[r²SCAN+U] NiSeO2 (space group Pm): shear modulus = 27.6 GPa, Young's modulus = 70.7 GPa, Poisson ratio = 0.28, density = 5.27 g/cm³, hydrostatic bulk modulus = 46.5 GPa, universal anisotropy index = 1.4
[r²SCAN shifted to the HSE06 gap] LaAc2NpO8 (space group P2/m): calculated onset above band gap = 0.32 eV, onset of direct absorption at 10 per μm = 3.00 eV, direct absorption at 589 nm = 0.00 per μm, efficiency of an ideal solar cell 0.5 μm thick by direct absorption = 12.0 %
[r2SCAN] LiAcUO5 (space group C2/c): electrons per atom (filled shells, Ac 6d) = 1.0, band centre from the valence band top (filled shells, Ac 6d) = -2.48 eV, electrons per atom (filled shells, Ac 5f) = 0.4, band centre from the valence band top (filled shells, Ac 5f) = -1.86 eV, electrons per atom (filled shells, U 6d) = 1.7, band centre from the valence band top (filled shells, U 6d) = -3.27 eV
[r2SCAN] Cs2BaBe2F8 (space group R-3m): electron density of states mass = 0.51 m_e, effective density of conduction states at 300 K = 9.2e+18 per cm³, distance to the next conduction band = 1.11 eV, hole density of states mass = 42 m_e, effective density of valence states at 300 K = 6.8e+21 per cm³, distance to the next valence band = 0.00 eV
[r2SCAN] TaFe4Ir (space group F-43m): calculated band gap = 0.00 eV
[r²SCAN+U] GdAg2CrO4 (space group P-3m1): hole mass (in the ab plane) = 1.3 m_e, hole mass (along c) = 1.8 m_e
[r2SCAN] Zr2Mn3Ni4 (space group C2/m): elastic constant (C46) = 8.7 GPa
[r²SCAN+rVV10] Ba2In3Bi5 (space group Ibam): mean Bader charge (Ba) = 1.32 e, mean Bader charge (In) = 0.08 e, mean Bader charge (Bi) = -0.58 e
[r²SCAN+rVV10] Ba7AgBi2O2 (space group I4/mmm): nearest neighbours (Ba–O) = 2.67 Å, nearest neighbours (Ba–Bi) = 3.55 Å, nearest neighbours (Ba–Ag) = 3.78 Å
[r2SCAN] Hf3FeB7 (space group Cmcm): states at the Fermi level per eV per atom of its element (Hf 5d) = 0.40, states at the Fermi level per eV per atom of its element (Fe 3d) = 1.08, states at the Fermi level per eV per atom of its element (B 2p) = 0.090
[HSE06] FeCo2CuN (space group P4/mmm): calculated band gap = 0.00 eV
[r2SCAN] Ba2RhCuGa6 (space group R-3m): quadrupole coupling size (Ga) = 34.8 MHz, highest NQR line (Ga) = 17.7 MHz
[r2SCAN] Mg2Pd3Pt4 (space group C2/m): unscreened plasma energy of free electrons = 3.41 eV, least unscreened plasma energy over polarisations = 3.05 eV, plasmonic quality −ε1/ε2 at 633 nm = 0.39, sunlight absorbed by an opaque piece = 34 %, daylight through a 10 nm film = 18 %, width of hyperbolic range = 0.00 eV
[r²SCAN+rVV10] monoclinic EuI2: field gradient Vzz (Eu) = -3.60 ×10²¹ V/m², field gradient's asymmetry (Eu) = 0.35, quadrupole coupling size (Eu) = 78.5 MHz, highest NQR line (Eu) = 23.0 MHz
[r2SCAN] Hf2Pd3Cu (space group P4mm) (remark: metallic, and in good metals electrons carry most of the heat): electronic thermal conductivity by Wiedemann Franz at 300 K = 72 W/(m K), bulk over shear modulus = 2.58, longitudinal sound speed = 4.52 km/s, transverse sound speed = 2.28 km/s, mean sound speed = 2.56 km/s, Debye temperature = 300 K, minimum lattice thermal conductivity = 0.78 W/(m K)
[r2SCAN] Zr2AuZn (space group Amm2): states at the Fermi level per eV per atom of its element (Zr 4d) = 1.35, states at the Fermi level per eV per atom of its element (Au 5d) = 0.14, states at the Fermi level per eV per atom of its element (Zn 3d) = 0.023
[r²SCAN+rVV10] C7H7BF3KO (space group Pca21): quadrupole coupling size (B) = 1.80 MHz, highest NQR line (B) = 0.899 MHz, field gradient Vzz (O) = 17.3 ×10²¹ V/m², field gradient's asymmetry (O) = 0.72, quadrupole coupling size (O) = 10.7 MHz, highest NQR line (O) = 2.97 MHz
[r²SCAN+rVV10] SbCl3F2 (space group I-4): distance to the next valence band = 0.01 eV
[r²SCAN+rVV10] Tl2YInBr6 (space group R3): calculated least direct gap = 2.88 eV, calculated band gap with spin-orbit coupling = 2.64 eV
[r2SCAN] Li3Sc3ZrSe8 (space group R-3m): hole mass (in the ab plane) = 0.37 m_e, hole mass (along c) = 3.0 m_e
[r²SCAN+rVV10] C10H16MoN6 (space group P-1): nearest neighbours (C–H) = 1.09 Å, nearest neighbours (C–N) = 1.32 Å, nearest neighbours (Mo–Mo) = 2.11 Å
[r2SCAN] U2NpZrN4 (space group P2/m), Np-237 Moessbauer spectrometry: isomer shift against NpAl2 (Np) = -1 mm/s
[r2SCAN] BaZnSi2 (space group Pnma): resistivity times mean free path along worst axis = 127 ×10⁻¹⁶ Ω m²
[r2SCAN] NiScON (space group P4/mmm): elastic constant (C11) = 391 GPa, elastic constant (C12) = 104 GPa, elastic constant (C13) = 113 GPa, elastic constant (C33) = 457 GPa, elastic constant (C44) = 118 GPa, elastic constant (C66) = 148 GPa